Calculated properties

r2SCAN+D3(BJ) run on C2HgN2Se2 [P21/c], -2% uniaxial strain along [010] finished: strain energy per atom = 0.350 meV per atom, uniaxial normal stress (compression negative) = -0.273 GPa
HSE06 run on GdVO4 [P4/nbm] finished: magnetic moment per atom = 1.17 μ_B/atom
r2SCAN run on tetragonal HfCuIr2Co2Al2 [#115], +3% (001) biaxial strain, out-of-plane dimension fixed finished: avg. NN distance rNN = 2.618 Å, distance from iridium to the closest atom in its first coordination shell = 2.610 Å, first-shell Ir bond distance (max.) = 3.140 Å
PBEsol run on CsRbNa2SeS [Amm2] (remark: doubtful: it relaxed to a cell whose proportions differ from the given one's by over 8%) finished: average electron effective mass = 0.25 mₑ